Computed values

compound; symmetry; system; theory; remark; result; measured
Sc₆GeS₅; C2/m, #12; -; HSE06; -; electronic density of states near the Fermi level (within about 0.4 eV) 0.361 states/eV per atom; -
α-PbO₂; -; Lu_Pb defect, site fraction 1/16; r2SCANh; -; "calculated largest gap near EF 0.641 eV; calculated occupied-unoccupied gap 0.641 eV; total magnetic moment per cell 1 μB; largest on-site spin moment 0.488 μB"; undoped PbO2 (β, P42/mnm): optical gap 1.7 eV
Ca4Sb2S; I-42d; neutral Ca interstitial, 28-atom cell; r²SCAN; doubtful: the moment doesn't fit the electron count, so bands are partly filled on this k-mesh; "total magnetic moment per cell 0.807 μB; largest on-site spin moment 0.173 μB"; -
(112̄0)-oriented wurtzite MnTe surface; P6₃mc, #186; film thickness 4.4 Å; LDA; not the ground state; conduction band minimum below the vacuum level 4.5 eV; -